PBEsol+DMFT predicts that an Ir4Mn(110) slab (I4/m, no. 87) (4.2 Å thick film) (remark: not the ground state) has a maximum PM-phase persistent d-shell moment of 3.285 μ_B and a largest instantaneous d-shell moment m_inst of 3.517 μ_B.
PBEsol+DMFT gives NiDy2BaO5 (Immm, no. 71) a maximum PM-phase persistent d-shell moment of 1.829 μ_B and a largest instantaneous d-shell moment m_inst of 1.883 μ_B.
PBEsol+DMFT predicts that NiMnSe3 (R-3, no. 148) has a maximum PM-phase persistent d-shell moment of 2.918 μ_B and a largest instantaneous d-shell moment m_inst of 3.228 μ_B.
PBEsol+DMFT gives Hf replacing Ti in TiSiO4 (F-43m, no. 216) (dopant: Hf, 25%) a maximum PM-phase persistent d-shell moment of 0.021 μ_B and a largest instantaneous d-shell moment m_inst of 1.203 μ_B.
PBEsol+DMFT gives a Ni2PtCo2(110) slab (I4/mmm, no. 139) (5.5 Å thick film) a maximum PM-phase persistent d-shell moment of 1.634 μ_B, a largest instantaneous d-shell moment m_inst of 1.889 μ_B and a quasiparticle mass enhancement 1/Z of 4.220.
PBEsol+DMFT predicts that SrCuS2 (Cmcm) has a maximum PM-phase persistent d-shell moment of 0.000 μ_B, a largest instantaneous d-shell moment m_inst of 0.480 μ_B and a quasiparticle mass enhancement 1/Z of 1.011.
PBEsol+DMFT predicts that a Ti4CO(110) slab (I4_1md, no. 109) (7.4 Å thick film) has a maximum PM-phase persistent d-shell moment of 0.427 μ_B and a largest instantaneous d-shell moment m_inst of 1.643 μ_B.
PBEsol+DMFT predicts that a (100)-cut slab of Mn2CaNP (approximately 7 Å thick, indexed in the unit cell of the ordered structure) has a maximum PM-phase persistent d-shell moment of 2.779 μ_B and a largest instantaneous d-shell moment m_inst of 3.145 μ_B.
PBEsol+DMFT predicts that a neutral N vacancy (site 3 of 4) in Hf5VC2N4 (P3m1) (48-atom cell) has a maximum PM-phase persistent d-shell moment of 0.434 μ_B and a largest instantaneous d-shell moment m_inst of 1.852 μ_B.
PBEsol+DMFT predicts that Mn2TaS6 (C2/m, no. 12) has a maximum PM-phase persistent d-shell moment of 2.693 μ_B and a largest instantaneous d-shell moment m_inst of 3.019 μ_B.
PBEsol+DMFT predicts that Ni2Cu2Ca3As4 (P-3m1, no. 164) has a maximum PM-phase persistent d-shell moment of 0.075 μ_B and a largest instantaneous d-shell moment m_inst of 1.030 μ_B.
PBEsol+DMFT gives CaFe2Si2 (I4/mmm) a maximum PM-phase persistent d-shell moment of 1.156 μ_B and a largest instantaneous d-shell moment m_inst of 2.014 μ_B.
PBEsol+DMFT predicts that V4CaO10 (Pm, no. 6) has a maximum PM-phase persistent d-shell moment of 0.998 μ_B and a largest instantaneous d-shell moment m_inst of 1.612 μ_B.
PBEsol+DMFT predicts that Al2Ru3Ta (P4/mmm, no. 123) has a maximum PM-phase persistent d-shell moment of 0.054 μ_B, a largest instantaneous d-shell moment m_inst of 1.452 μ_B and a quasiparticle mass enhancement 1/Z of 1.108.
PBEsol+DMFT predicts that a neutral missing Ag atom (next to 10 Ag and 2 Cr) in Ag7Cr (Fm-3m, no. 225) (32 atoms/cell) has a maximum PM-phase persistent d-shell moment of 4.662 μ_B and a largest instantaneous d-shell moment m_inst of 4.700 μ_B.
PBEsol+DMFT gives a Co2Mn2SiGe(11-20) slab (P-6m2, no. 187) (6.0 Å thick film) a maximum PM-phase persistent d-shell moment of 3.016 μ_B and a largest instantaneous d-shell moment m_inst of 3.293 μ_B.
PBEsol+DMFT gives CoZrSi (P2_1/m, no. 11) a maximum PM-phase persistent d-shell moment of 0.227 μ_B, a largest instantaneous d-shell moment m_inst of 1.447 μ_B and a quasiparticle mass enhancement 1/Z of 1.295.
PBEsol+DMFT gives Co2Hf3Ge4 (C2/m) a maximum PM-phase persistent d-shell moment of 0.251 μ_B and a largest instantaneous d-shell moment m_inst of 1.395 μ_B.
PBEsol+DMFT predicts that Mn substituting for Sn in Sn6SiO8 (F-43m) (16.7% Mn) has a maximum PM-phase persistent d-shell moment of 4.842 μ_B and a largest instantaneous d-shell moment m_inst of 4.858 μ_B.
PBEsol+DMFT predicts that neutral interstitial Te in Pt3V2Se5Te5 (P1, no. 1) (30 atoms/cell) has a maximum PM-phase persistent d-shell moment of 1.281 μ_B and a largest instantaneous d-shell moment m_inst of 2.151 μ_B.
PBEsol+DMFT gives V4O9Br (Cm, no. 8) (close dopant pair) (remark: doubtful: the result may have an error that comes from the set-up or the analysis) a maximum PM-phase persistent d-shell moment of 0.896 μ_B and a largest instantaneous d-shell moment m_inst of 1.696 μ_B.
PBEsol+DMFT gives Zr replacing Ni (8-fold site) in Ni4Ti3 (R-3, no. 148) (dopant: Zr, 6.25%) a maximum PM-phase persistent d-shell moment of 0.146 μ_B and a largest instantaneous d-shell moment m_inst of 1.643 μ_B.
PBEsol+DMFT gives CuTi4Te8 (F-43m, no. 216) a maximum PM-phase persistent d-shell moment of 0.220 μ_B, a largest instantaneous d-shell moment m_inst of 1.548 μ_B and a quasiparticle mass enhancement 1/Z of 1.238.
PBEsol+DMFT predicts that a neutral Pd vacancy (site 2 of 4) in Cr2Pd9Sb (P4/mmm) (24-atom cell) has a maximum PM-phase persistent d-shell moment of 4.388 μ_B and a largest instantaneous d-shell moment m_inst of 4.468 μ_B.
PBEsol+DMFT predicts that Fe replacing Mn (4-fold site) in Mn3Y3S8 (R-3m, no. 166) (substituted fraction x = 1/6) (remark: not the ground state) has a maximum PM-phase persistent d-shell moment of 4.463 μ_B and a largest instantaneous d-shell moment m_inst of 4.515 μ_B.
PBEsol+DMFT gives Ga replacing Si in NiSiP2 (P3m1, no. 156) (substituted fraction x = 1/9) a maximum PM-phase persistent d-shell moment of 0.079 μ_B and a largest instantaneous d-shell moment m_inst of 1.022 μ_B.
PBEsol+DMFT predicts that InTi3 (P4/mmm, no. 123) has a maximum PM-phase persistent d-shell moment of 0.436 μ_B, a largest instantaneous d-shell moment m_inst of 1.703 μ_B and a quasiparticle mass enhancement 1/Z of 1.307.
PBEsol+DMFT gives PdFe5 (P2/m, no. 10) a maximum PM-phase persistent d-shell moment of 2.473 μ_B and a largest instantaneous d-shell moment m_inst of 2.710 μ_B.
PBEsol+DMFT predicts that Ta replacing Cr (site 3 of 3) in Cr5Ba5O14 (P-3m1, no. 164) (substituted fraction x = 1/5) (remark: not the ground state) has a maximum PM-phase persistent d-shell moment of 2.884 μ_B and a largest instantaneous d-shell moment m_inst of 3.035 μ_B.
PBEsol+DMFT predicts that Au substituting for Co in Co2B (I4/mcm) (1 in 16) has a maximum PM-phase persistent d-shell moment of 0.572 μ_B and a largest instantaneous d-shell moment m_inst of 1.525 μ_B.
PBEsol+DMFT predicts that a nanosheet of V2Hf3S10 (C2/m, no. 12) (1-layer-thick film) has a maximum PM-phase persistent d-shell moment of 0.836 μ_B, a largest instantaneous d-shell moment m_inst of 1.887 μ_B and a quasiparticle mass enhancement 1/Z of 1.673.
PBEsol+DMFT gives Zn7Ti2Sc4 (R3m, no. 160) a maximum PM-phase persistent d-shell moment of 1.222 μ_B and a largest instantaneous d-shell moment m_inst of 2.033 μ_B.